B2GP-PLYP-D3(BJ)//ωB97X-D3(BJ) gives the gas-phase ion-pair formation e⁻ + Me2C=CH2 → CH3C(CH)CH3⁺ (rearranged) + H⁻ + e⁻ (parent molecule: isobutene) (remark: not checked against measurements) a thermodynamic threshold energy at 0 K of 11.25 eV. ωB97M-V//PBE0-D3(BJ) predicts that the gas-phase reaction W(CO)5(py) → W(CO)5 + pyridine (py: pyridine) (remark: this method missed its lab check) has a ΔH_diss(298 K) of the bond of 153.7 kJ/mol, a reaction Gibbs free energy at 298 K and 1 bar of 103 kJ/mol, a reaction Gibbs free energy at 500 K and 1 bar of 66 kJ/mol and a reaction Gibbs free energy at 700 K and 1 bar of 29 kJ/mol. r2SCAN+rVV10 predicts that wurtzite GaN containing 16.7 at.% gadolinium relative to total cations ((0001) film with εxx = εyy = -2% in the film plane, one Ga40Gd8N48 SQS supercell, all dipoles reversed together via the layered hexagonal structure) has a Psp (half the switching charge along c) of 130.0 μC/cm², an average displacement of the anions with respect to the cations of 1.343 Å and a mean effective charge of an anion over its switching displacement of -2.91 e. ωB97M(2) with measured sublimation enthalpies and rev-vdW-DF2's formation energy of the solid predicts that the reaction 2 [AlI3]2(g) + 1/2 [ScI3]2(g) + 6 H2(g) → Al3Sc(s) + AlI3(g) + 12 HI(g) (remark: the same calculation in ωB97M-V missed its lab check) has a ΔH(298 K) of reaction of 13.81 eV. r2SCAN on r2SCAN+rVV10 geometries predicts that a substrate-free ZrO2 film 8 cation layers thick, cut parallel to the (100) plane of the tetragonal P42/nmc crystal (reference cell for hkl: 3.6 × 3.6 × 5.2 Å, adsorbate loading per face: 1 H2O per 37 Å²) (remark: not checked against measurements; it may have no barrier to the lower form; sensitive to the arrangement of H; only metastable) has an absolute vacuum-level difference between the two surfaces of 0.01 eV. r2SCAN+rVV10//rev-vdW-DF2 predicts that the splitting of adsorbed HCl into chlorine and hydrogen adatoms on the aluminum-terminated (110) face of gamma-phase TiAl (remark: not checked against measurements; the slab's lower magnetic state isn't used) has a reaction energy for separately adsorbed reactants and products of -1.74 eV. r2SCAN gives an In atom (neighbours O at 2.06, 2.07, 2.17 and 2.29 Å; H at 1.77 Å; nearest metal Ga at 3.07 Å; 1.77 Å from the defect) at an O vacancy holding two H (charge 0; as two H on metals; the missing O was bonded to 3 In; nearest metals In at 2.1 Å, In at 2.1 Å, In at 2.1 Å, Ga at 3.2 Å and Zn at 3.7 Å) in amorphous multicomponent oxide with In, Ga and Zn cations in a mole ratio of 1:2:1 (remark: not checked against measurements; a learned potential made the glass; with the core hole its sign may differ) a ΔEB(In 1s, initial state) with respect to the pristine-film In average of 0.28 eV and an initial-state In 1s core-level shift (CLS) from the same atom's binding energy in the pristine structure of 0.35 eV. scalar-relativistic CCSD(T) predicts that a pair of neutral Co and Sn atoms in vacuum (spin treatment: unrestricted, state: lowest found) (remark: unlike r2SCAN's) has a number of spin-up minus spin-down electrons with the atoms 0.7 Å apart of 1. PBEsol on rescaled r2SCAN geometries (VASP) predicts that Te on Si's site at the intrinsic stacking fault on (111) in cubic elemental silicon (Fd-3m) (defect charge 0, its bulk site taken as zero) (remark: not checked against measurements) has a site energy at 0.4 Å from the fault center (hexagonal stacking) of -0.144 eV and a site energy at 2.8 Å from the fault center (hexagonal stacking) of 0.039 eV. B2GP-PLYP-D3(BJ)//ωB97X-D3(BJ) gives Cl atom loss from gaseous IrCl3 to form IrCl2 (remark: not checked against measurements) a bond dissociation energy D_0 of 2.49 eV. r2SCAN+rVV10//rev-vdW-DF2 predicts that the decomposition of adsorbed MoO2Cl2 to adsorbed MoO2Cl and adsorbed Cl on silicon-terminated tetragonal MoSi2(112) with 4.8 preadsorbed chlorine atoms per square nanometer (simulation cell of 1.24 nm² in the surface plane) (remark: the same calculation in rev-vdW-DF2 missed its lab check on clean surfaces' barriers; the surface itself rearranges; the layer rearranges into a higher form than its reference, and a lower one may exist) has a barrier height from the adsorbed reactant to the transition state of 0.00 eV, an apparent activation barrier, referenced to the gas-phase reactant of -1.81 eV and a transition-state destabilization relative to the clean surface, both energies referenced to the gas (positive = less stable) of 1.46 eV. HSE06 (relaxed in HSE06) predicts that O at an interstitial site in amorphous In-Ga-Zn oxide (In:Ga:Zn = 3:1:2 at. ratio) (where, in charge state 0, a peroxide bond joins an O lying 2.12 and 2.20 Å from two In atoms to an O lying 2.03 Å from Zn and 2.19 and 2.27 Å from two In atoms) (remark: a learned potential made the glass; not checked against measurements, and a related check on crystals missed; one site in one model) has a (0/-1) level's depth below the conduction band minimum of 0.71 eV, a (-1/-2) level's depth below the conduction band minimum of 0.86 eV, a (0/-2) level relative to the valence band maximum of 1.40 eV, an acceptor ionization energy (0/-1) of 1.48 eV and a (-1/-2) level relative to the valence band maximum of 1.33 eV. ωB97X-D3(BJ) gives gaseous AlI2⁺ (singlet, cation of: aluminium diiodide) a zero point energy (ZPE) of 0.062 eV. one-shot HSE06 on r2SCAN+rVV10 orbitals and geometries predicts that a free-standing (101)-cut membrane of rutile-structured GeO2 (P42/mnm) comprising 6 cationic layers (2×1 slab model with a 46 Å² cross section, 1 H2O added to each of its two faces) (remark: not checked against measurements; sensitive to the arrangement of H; the k-mesh can miss a band edge) has an Eea relative to the bulk conduction-band edge (mean of both sides) of 5.07 eV. r2SCAN-D4//PBE0-D3(BJ) predicts that the gas-phase reaction ZrCp2Cl2 + H2O → ZrCp2Cl(OH) + HCl (remark: not checked against measurements; the saddle lies below the separated products; the barrier from the reactants' complex may be much higher) has a single-step enthalpy of the transition state relative to separated reactants at 298 K of 17.8 kJ/mol. harmonic transition-state theory on optB88-vdW//rev-vdW-DF2 predicts that CH3C(CH)CH2(a) → CH2C(CH)CH2(a) + H(a) on the Ru(10-15) facet (remark: the same calculation in rev-vdW-DF2 missed its lab check on barriers) has a log10(kf/s⁻¹) at 200 °C of 12.2, a log10(kf/s⁻¹) at 300 °C of 12.3, a log10(kf/s⁻¹) at 400 °C of 12.3 and a log10 kb (s⁻¹ per site, unit coverages) at 300 °C of 6.3. r2SCAN+rVV10 gives wurtzite AlN with Be on 16.7% of the cation sites and Ti on 16.7% of the cation sites (stress-free, one quasi-random Al32Be8Ti8N48 cell) (remark: this method missed its lab check) an electromechanical coupling factor kt² of 13.9 %. ωB97M-V/SMD//B3LYP-D4 gives the aqueous cleavage of the Si-O bond of Si(CH3)3-OSi(OH)3 (a cluster model of a silylated oxide or low-k film) by water (helped by acetic acid) (3 additional explicit water molecules, 1 M etchant, direct pathway without adduct formation) (remark: this method missed its lab check; the change with temperature is unreliable) a ΔG‡ at 80 °C (maximum rise in G from the reactants or any prior minimum) of 99.5 kJ/mol and a log10 of the Eyring rate constant per bond (s⁻¹) at 80 °C and 1 M etchant of -1.9. r2SCAN with semicore states gives an O atom (bonded to 1 In, 1 Ga and 1 Zn at 1.82 to 2.11 Å) in InGaZnO4 with an amorphous structure (pristine structure from quench run 4) (remark: such values missed their lab check; a learned potential made the glass) a ¹⁷O QCC (C_Q) of 5.63 MHz. LDA gives nitrogen-doped TiO2 (anatase) with oxygen vacancies (O sites per 16 f.u.: 2 substituted, 1 empty) (lowest-energy config. found, stress = 0, SG Pm, ideal anatase axes a ≤ b) (remark: not checked against measurements) a cell parameter a of 3.725 Å, a cell parameter along the b axis of 3.751 Å, a length of lattice vector c of 9.604 Å, a Vf.u. of 33.55 Å³ and a maximum absolute deviation of the lattice angles α, β, γ from 90° of 0.1 °. r2SCAN with HSE06 band edges gives the Cu_Li defect in ferroelectric lithium metatantalate (remark: less sure for a partly filled d or f shell; the carriers may be the host's own; a charge may not be stable; the host's gap is unsure; this method missed its lab check) a (+4/+3) level relative to the valence band maximum of 0.54 eV, a (+4/+3) level's depth below the conduction band minimum of 4.90 eV, a (+3/+2) level relative to the valence band maximum of 0.69 eV and a (+3/+2) level's depth below the conduction band minimum of 4.75 eV. r2SCAN-D4//ωB97X-D3(BJ) gives the gas-phase electron-impact dissociative ionization e + C2F3Cl → CFClCF⁺ + F + 2e (parent molecule: chlorotrifluoroethylene) (remark: a ground state's spin is unsure) a thermodynamic threshold energy at 0 K of 14.72 eV. vdW-DF2 predicts that H2O adsorbed on bare Cu(100) (coverage 0.99 per nm², intact) (remark: the same calculation in r2SCAN+rVV10 missed its lab check) has an adsorbate binding energy Eb (more negative = stronger binding) of -0.27 eV. PBEsol ΔSCF on r2SCAN+rVV10 geometries gives an O atom (in OH; bonded to H, and to Si of the surface) of reacted HCOOH (split into OH (on Si) and CHO (on Co and Si)) on bare CoSi2(111), ending in a Si-Co-Si trilayer (coverage 0.91 per nm²) (remark: not checked against measurements; other products may be lower) an O 1s CLS with the bare substrate's work function added, vs. gaseous HCOOH (O site bonded to H and C) of -4.24 eV.